Calculated properties

Si(111), with one H on each top Si atom, after adsorbing 5.2 HF per nm² (1.15 nm² cell) was studied in r2SCAN+rVV10 (remark: a rebuilt layer, which a real surface needn't reach), where its mean Bader charge before the modification (lifted surface Si bonded to 2 F of the added atoms) equals -0.01 e, its mean Bader charge after the modification (lifted surface Si bonded to 2 F of the added atoms) equals 2.33 e, its mean length of the intact back bonds to Si before the modification (lifted surface Si bonded to 2 F of the added atoms) equals 2.346 Å and its mean length of the intact back bonds to Si after the modification (lifted surface Si bonded to 2 F of the added atoms) equals 2.341 Å.

Within TASK on r2SCAN geometries, As-doped Si (Fd-3m, 2.3×10²⁰ cm⁻³, 0.463 at.% substitutional As) (periodic neutral impurities, r2SCAN lattice of the undoped host, spin-orbit coupling neglected) (remark: not checked against measurements) is found to have a dopant scattering potential for electrons (rms matrix element times cell volume, between states 0.39 Å⁻¹ apart and 0.00 eV from the band edge) of 58 eV Å³.

the gas-phase dissociative electron attachment e⁻ + GaH3(NCMe) → GaH3⁻ + MeCN (NCMe: acetonitrile) was studied in B2GP-PLYP-D3(BJ)//ωB97X-D3(BJ) (remark: not checked against measurements), where its thermochemical threshold energy at 0 K equals 0.39 eV.

the aqueous [HfF3(OH)(H2O)2] complex (S = 0 state in an octahedral environment) was studied in B3LYP-D4/C-PCM with no outer waters, where its highest harmonic wavenumber equals 3872 cm-1.

Within PBEsol on r2SCAN geometries, tin in an interstitial position in tetragonal TiAlN2 (I4_1/amd, No. 141) (atomically ordered alloy) (remark: not checked against measurements; a lower, disordered structure isn't counted; it pushes an atom of Al off its site) is found to have a solution energy (against bulk Sn) of 14.00 eV.

the ALD surface step NH3* + I* → NH2* + HI* on the Al-terminated γ-TiAl(110) slab was studied in harmonic transition-state theory on r2SCAN+rVV10//rev-vdW-DF2 (remark: the same calculation in rev-vdW-DF2 missed its lab check on barriers; a lower minimum lies just before the saddle; only an estimate, as no saddle converged; the slab's lower magnetic state isn't used), where its log10 of the forward rate constant in s⁻¹ (200 °C, per site at unit coverages) equals -4.8, its log10 of the forward rate constant in s⁻¹ (300 °C, per site at unit coverages) equals -1.6 and its log10 of the forward rate constant in s⁻¹ (400 °C, per site at unit coverages) equals 0.7.

a freestanding Hf0.5Zr0.5O2 membrane with (010) faces and 7 cation layers, derived from the polar oIII polymorph (Pca2_1) (polarization along the c axis, alternating Hf/Zr layers, bare surfaces) was studied in r2SCAN+rVV10 (remark: not checked against measurements), where its spacing between cation layers 1 and 2 (counted from the face with the higher vacuum level) equals 2.666 Å, its spacing between cation layers 2 and 3 (counted from the face with the higher vacuum level) equals 2.538 Å, its spacing between cation layers 3 and 4 (counted from the face with the higher vacuum level) equals 2.685 Å, its spacing between cation layers 4 and 5 (counted from the face with the higher vacuum level) equals 2.340 Å, its spacing between cation layers 5 and 6 (counted from the face with the higher vacuum level) equals 2.705 Å and its spacing between cation layers 6 and 7 (counted from the face with the higher vacuum level) equals 2.271 Å.

Within ωB97X-D3(BJ), the reactant-side complex (gas-phase ligand exchange, IrF6 + Al(CH3)3 → Ir(CH3)F5 + Al(CH3)2F) (S = 3/2) is found to have a Ir-F distance (bond that the reaction breaks) of 2.04 Å, a Ir-F Mayer bond order (bond that the reaction breaks) of 0.34, a Al-C distance (bond that the reaction breaks) of 2.33 Å, a Al-C Mayer bond order (bond that the reaction breaks) of 0.50, a Ir-C distance (bond that the reaction forms) of 4.01 Å and a Ir-C Mayer bond order (bond that the reaction forms) of 0.00.

the MoOCl4* + SiH3* → MoOCl3* + SiH3Cl* step on the (110) surface of Mo5Si3 with Si termination was studied in harmonic transition-state theory on rev-vdW-DF2 (remark: this method missed its lab check on barriers; a bond is so stretched that an adsorbate may be little more than its pieces; further bonds break past the saddle), where its log10 of the backward rate constant in s⁻¹ (300 °C, per site at unit coverages) equals -4.9.

The reaction Zr* + F* + Sn(acac)2(g) → Zr(acac)* + SnF(acac)(g) at the added Zr atom (originally bonded to 6 F) on β-ZrF4(100) slab with one ZrF4 unit added (simulation cell with a 1.54 nm² cross-section parallel to the surface) was studied in HSE06-D3(BJ)//r2SCAN+rVV10 (remark: not checked against measurements), where its reaction energy of the ligand's uptake equals -1.13 eV.

gaseous AlMe2F⁻ (doublet, anion of: fluorodimethylaluminium) was studied in ωB97X-D3(BJ) (remark: the ion is at best metastable), where its Hirshfeld charge on the Al atom equals 0.09 e, its Hirshfeld charge on each methyl ligand equals -0.35 e, its Hirshfeld charge on the F atom equals -0.39 e, its Hirshfeld spin population on the Al atom equals 0.77, its Hirshfeld spin population on each methyl ligand equals 0.1 and its Hirshfeld spin population on the F atom equals 0.04.

The reaction S(g) → S(surface) on S-covered Cu(110) at a coverage of 1.4 S atoms/nm², starting from the clean surface (simulation cell with a 0.72 nm² cross-section parallel to the surface) was studied in RPBE//r2SCAN+rVV10 (remark: r2SCAN+rVV10 missed its lab check), where its mean reaction energy (from zero up to this coverage) equals -4.30 eV.

The reaction O-H* + HfCl4 → O-HfCl3* + HCl at a full inhibitor layer of trimethoxy(propyl)silane (bound by Si(nPr)(OMe)3 + H* → SiC5H13O2* + CH4O; 2.5 per nm²) on a-HfO2 with an OH site density of 6.7 sites/nm² (A = 1.19 nm², P = 10 Pa) was studied in transition-state theory on r2SCAN+rVV10 (remark: not checked against measurements; from a constrained structure, not a true saddle; one patch of a glass that a learned potential made; the true top may be higher; with estimated vibrations), where its log10 of the prefactor of the reaction from the adsorbed state in s⁻¹ (250 °C) equals 13.1 and its log10 of the rate constant of the reaction from the adsorbed state in s⁻¹ (250 °C) equals -1.8.

Within ωB97M-V/SMD//B3LYP-D4, the wet-chemical oxidation by aqueous HO2⁻ of the Si-Si bond of SiF2-Si on a Si(100)-like edge of a 10-atom Si cage cluster passivated with H (3 additional explicit water molecules, 1 M etchant, stepwise oxidation) (remark: this method missed its lab check; the change with temperature is unreliable; rough, as its top isn't a saddle) is found to have a Gibbs energy barrier at 80 °C (largest rise from the reactants or any minimum reached first) of 36.3 kJ/mol and a log10 of the Eyring rate per bond in s⁻¹ (80 °C, 1 mol/L of etchant) of 7.5.

Within r2SCAN (VASP), In_Ge at the (111) CTB in cubic Ge (Fd-3m, No. 227) (q = 0, including its carrier, as in heavily doped material) is found to have a Bader charge of In (on the site nearest the fault plane) of 0.4 e, a shortest In-Ge distance (on the site nearest the fault plane) of 2.568 Å, a displacement of In off its site (on the site nearest the fault plane) of 0.02 Å, a Bader charge of In (far from the fault) of 0.4 e, a shortest In-Ge distance (far from the fault) of 2.561 Å and a displacement of In off its site (far from the fault) of 0.00 Å.

Within RPBE-D3//r2SCAN+rVV10, SiMe3(NEt2) adsorbed on amorphous Si2N2O with 1.7 NH2, 3.4 OH and 3.4 NH per nm² (0.85 intact molecules per nm²) (remark: not checked against measurements; one small patch, and a learned potential made the glass; the surface is metastable, as it has a lower form) is found to have an adsorption energy (negative if bound) of -0.80 eV.

Within RPBE, Ta substituting for Al at the Σ3 (111)[1-10] symmetric tilt grain boundary in CsCl-type RhAl (one solute atom per 0.61 nm²) (remark: not checked against measurements) is found to have a segregation energy from a substitutional site in bulk RhAl (negative if bound) (most stable site) of -0.40 eV.

Within HSE06 on r2SCAN+rVV10 geometries, calcium-doped ZrO2 in the polar Pca2_1 phase, Ca on 3.12% of cation sites with compensating V_O on 1.56% of O sites ((111) film, equibiaxial strain +3%, one SQS realization (Zr31CaO63), lowest unconstrained path found for polarization switching in 32 f.u.) is found to have a theoretical band gap (at the transition state) of 5.24 eV.

A surface O atom (bonded to 2 Ru, and to Si of the adsorbate; 0.5 Å above the adsorbate-free surface's top heavy atom) beside reacted SiMe2Cl2 (split into C2H6ClSi (on O and Ru) and Cl (on Ru)) on O(2×2)/Ru(0001) surface with hcp-site O at 1/4 ML coverage (0.99 nm⁻² coverage) was studied in r2SCAN+rVV10 (remark: other products may be lower), where its shortest bond length O-Ru equals 2.14 Å, its longest bond length O-Ru equals 2.15 Å and its bond length O-Si (to the adsorbate) equals 1.62 Å.

Within PBEsol ΔSCF on r2SCAN+rVV10 geometries, a surface Ru atom (bonded to H, 6 Al and 4 Ru; level with the adsorbate-free surface's top heavy atom; one of 2 alike) beside reacted HI (split into I (on Ru) and H (on Ru)) on bare (110) face of RuAl (1.00 nm⁻² coverage) (remark: its lab check passed, but had no case like this; its calibration, in a metal, may not carry over; other products may be lower) is found to have a core-level Ru 3d5/2 binding energy (from the Fermi level, calibrated to one measured line) of 278.63 eV.

Within rev-vdW-DF2, an ordered monolayer of the silanetriol C11H26O4Si (O-H* + R-Si(OH)3 → O-Si(OH)2R* + H2O, R = 11-hydroxyundecyl) on α-quartz SiO2(0001) with 9.7 geminal silanols per nm² (4.87 molecules per nm², 1 per cell) (remark: not checked against measurements; the silanes aren't cross-linked; includes a rearrangement of the surface) is found to have a reaction energy per molecule (from the uncoated surface and the gas, negative if favourable) of -1.29 eV and a reaction energy per area (from the uncoated surface and the gas, negative if favourable) of -6.3 eV/nm².

Ruddlesden-Popper Sr4Ti3O10 ((001) film at +2% biaxial strain, space group Aea2) was studied in HSE06 on r2SCAN+rVV10 geometries (remark: not checked against measurements), where its theoretical band gap equals 3.59 eV.

Within ωB97M-V//ωB97X-D3(BJ), the gas-phase dissociative electron attachment e⁻ + InMe3(OMe2) → InMe3⁻ + Me2O (remark: not checked against measurements) is found to have a thermochemical threshold energy at 0 K of 0.33 eV.

Interstitial O in α-Si3N4 (P31c) was studied in r2SCAN with HSE06 band edges (remark: a lower state may be missing; a further charge may be stable), where its highest stable charge equals 1 e and its lowest stable charge equals -2 e.

Within r2SCAN meta-GGA, crystalline InGaZnO4 (R3m) at a substitutional Y doping level of 3.1×10²¹/cm³ (In-site fraction 25%) (crystal with separate Ga and Zn layers, neutral dopants in a periodic supercell, undoped r2SCAN lattice parameters, without SOC) (remark: the same calculation in HSE06 missed its lab check) is found to have a theoretical change in the band gap on doping (between the host-like band edges) of 0.319 eV.

Within r2SCAN on HSE06 geometries, carbon incorporated on the oxygen sublattice in m-ZrO2 (charge +1, spin 1/2, on the O site with 3 Zr at a mean 2.09 Å, about C1 symmetry, nucleus: Zr with 7 O at 2.04 to 2.31 Å, 3.22 Å from the atom with the most spin) (remark: this charge is never the stable one; the isotropic part is numerically unsure by about 3 MHz; the isotropic part lacks core polarization; in a test radical the isotropic part was over 25% off the all-electron value) is found to have an isotropic ⁹¹Zr hyperfine coupling a of -11.4 MHz.

The reaction Si-O + H2 → Si-H + H-O of one molecule with one Si-O bond in organosilicate glass (SiCOH) with CH3/Si = 1 (Si22C22O33H66 model) (at one 1.63 Å bond picked as typical, with the attacked Si bonded to 3 O and 1 C, and the leaving O to 2 Si at an angle of 133° to the bond, before the molecule comes) was studied in r2SCAN+rVV10 (remark: the glass is a bond-switching model), where its Bader charge of the attacked Si equals 3.15 e and its Bader charge of the leaving O equals -1.64 e.

An O atom (bonded to 2 In and 2 Ga at 1.90 to 2.27 Å) in amorphous indium gallium oxide with an atomic In:Ga ratio of 1:2 (defect-free quenched configuration #2) was studied in HSE06 on r2SCAN geometries (remark: such values missed their lab check; a learned potential made the glass), where its quadrupole coupling C_Q of ¹⁷O equals -2.60 MHz.

Germanium incorporated on the lanthanum sublattice paired with nitrogen incorporated on the oxygen sublattice in hexagonal La2O3 (P-3m1, No. 164) (charge +2, at a 4-fold site of O, C1 symmetry, local vibrational mode: the 2nd highest of 3 found about its light atoms) was studied in RPBE at r2SCAN's lattice (remark: its lab check passed, but had no case like this; further local modes may be missing), where its harmonic wavenumber equals 645 cm-1.

Within rev-vdW-DF2, CH3C(CH3)NH(ads) on Al3Ta(110) with Al termination is found to have a zero-point energy change on adsorption of 0.04 eV, a net Bader charge on the adsorbate of -0.19 e, a work function change on adsorption (one adsorbate per 1.4 nm²) of -0.96 eV and a highest harmonic wavenumber of the adsorbate of 3330 cm-1.

the aqueous cleavage of the Si-C bond of Si(OH)3-CH=CH2 (a cluster model of a low-k film, as made or after a plasma) by acid hydrolysis with H3O⁺ (reactants plus 3 explicit H2O, etchant conc. 1 M, direct non-adduct route) was studied in PBE0-D3(BJ)/SMD//B3LYP-D4 (remark: this method missed its lab check; the change with temperature is unreliable; probably too high, as the hydronium must stay beside the bond), where its log10 of the Eyring rate per bond in s⁻¹ (80 °C, 1 mol/L of etchant) equals -7.6 and its log10 of the Eyring rate per bond in s⁻¹ (160 °C, 1 mol/L of etchant) equals -5.7.

Within PBEsol on rescaled r2SCAN geometries, a free-standing wire, 0.59 nm across and running along [111], of cubic PtAl (P2_13, No. 198) (modeled as a periodic Al8Pt8 cell of 16 atoms) (remark: this method missed its lab check on elements' work functions; partly reconstructed from the ideal cut) is found to have a work function of 4.47 eV.